crystal & space group & system & theory & softest optical mode frequency at q = 0 (negative if unstable) [cm⁻¹] \\
\hline
HfMoGe & Pnma & +0.5% uniaxial strain along [010] & r2SCAN & 85.68 \\